Calculated properties

When NiPtFe₃Mn₃ in P4mm, #99 is calculated with r2SCAN, the E_f is -0.09 eV atom⁻¹. When Ga₂CdRh₂La₃ in Amm2, #38 is calculated with PBEsol, the E_f is -0.61 eV atom⁻¹. When BiSnAu in R-3m, #166 is calculated with PET-OMat-S (machine-learned potential) (remark: doubtful: it includes the strain energy of another functional's geometry), the E_f is 0.02 eV atom⁻¹. We ran r2SCAN on Al₄Ca₄P₄CN₃ in I4mm, #107 (remark: doubtful: it includes the strain energy of another functional's geometry) and found that its E_f is -0.52 eV atom⁻¹. When NiCoB₂ in Amm2, #38 is calculated with LDA (remark: doubtful: it includes the strain energy of another functional's geometry), the E_f is -0.37 eV atom⁻¹. When FeAu in R-3m (spins ferromagnetic) is calculated with r2SCAN, the E_f is 0.22 eV atom⁻¹. We ran PET-OMAD-S (machine-learned potential) on Ga₃In₃P₂As₄ in P3m1, #156 and found that its E_f is -0.24 eV atom⁻¹. We ran PBEsol on In₅N₂Sb₃ in Cm, #8 and found that its E_f is 0.16 eV atom⁻¹. We ran LDA on Li₃SbSe₄ in I4/mmm, #139 (remark: doubtful: it includes the strain energy of another functional's geometry) and found that its E_f is -0.67 eV atom⁻¹. We ran PBEsol on CdLiAgSiS₄ in I-4, #82 and found that its E_f is -0.73 eV atom⁻¹. When LiBi3O8 in C2/m is calculated with PBEsol (remark: doubtful: two programs disagree under PBEsol), the E_f is -0.82 eV atom⁻¹. When NiPdScZn in F-43m, #216 is calculated with RPA@r2SCAN (remark: doubtful: it includes the strain energy of another functional's geometry), the E_f is -0.58 eV atom⁻¹. We ran PBEsol on PdBa₂O₂F₂ in I4/mmm, #139 and found that its E_f is -2.53 eV atom⁻¹. When Ag₃Mn in Pm-3m, #221 is calculated with r2SCAN (remark: not the ground state), the E_f is 0.06 eV atom⁻¹. We ran r2SCAN on Al₅NiMn₄ in P4/mmm, #123 and found that its E_f is -0.39 eV atom⁻¹. We ran BEEF-vdW on NiPt₅Co₄ in P2/m, #10 (remark: doubtful: it includes the strain energy of another functional's geometry) and found that its E_f is -0.05 eV atom⁻¹. When ZnCd₂O₂Cl₂ in C2/m, #12 is calculated with SevenNet-l3i5 (machine-learned potential), the E_f is -1.09 eV atom⁻¹. When AlTi₂C in R3m, #160 is calculated with PBEsol, the E_f is -0.75 eV atom⁻¹. When HgMn₃S₄ in Pmm2, #25 is calculated with PBEsol (remark: not the ground state), the E_f is -0.33 eV atom⁻¹. We ran BEEF-vdW on HfVS₄ in I-4, #82 (remark: doubtful: it includes the strain energy of another functional's geometry) and found that its E_f is -0.98 eV atom⁻¹. When TiTa₂Si₃C₆ in P3m1, #156 is calculated with optB88-vdW (remark: doubtful: it includes the strain energy of another functional's geometry), the E_f is -0.13 eV atom⁻¹. We ran TM on Sc2STe2 in R-3m (remark: doubtful: it includes the strain energy of another functional's geometry) and found that its E_f is -1.45 eV atom⁻¹. When Al₅AsSe₄ in Immm, #71 is calculated with MACE-MPA-0 (machine-learned potential), the E_f is -0.43 eV atom⁻¹. When SnSe in I4/mmm, #139 is calculated with PBEsol, the E_f is -0.40 eV atom⁻¹. As measured, SnSe (Pnma) has a formation enthalpy of -94.1 kJ/mol (298 K). When In₃AlScYTe₆ in C2, #5 (ordered, space group C2, 47% unlike pairs) is calculated with PET-OMat-S (machine-learned potential), the E_f is -0.68 eV atom⁻¹. When MoSrO₄ in I4/mcm, #140 is calculated with HSE06 (remark: doubtful: it includes the strain energy of another functional's geometry), the E_f is -2.54 eV atom⁻¹. In experiments on MoSrO4 (I41/a), the formation enthalpy is -2.667 eV/atom. When NiSr₂O₃Cl in P4/nmm, #129 is calculated with r2SCAN+rVV10, the E_f is -2.42 eV atom⁻¹. We ran MACE-MPA-0 (machine-learned potential) on Zn₃Pb₃S₂Se₄ in Cm, #8 and found that its E_f is -0.54 eV atom⁻¹. We ran HSE06 on IrCo₃TaW in R3m, #160 and found that its E_f is 0.26 eV atom⁻¹. When CoIrRu₄Si₂ in P-4m2, #115 is calculated with HSE06 (remark: doubtful), the E_f is -0.19 eV atom⁻¹. We ran PBEsol on Ca2LaGaCu2Se6 in Pm and found that its E_f is -1.15 eV atom⁻¹. When InGa4P2As3 in Imm2 is calculated with OFR2, the E_f is -0.38 eV atom⁻¹.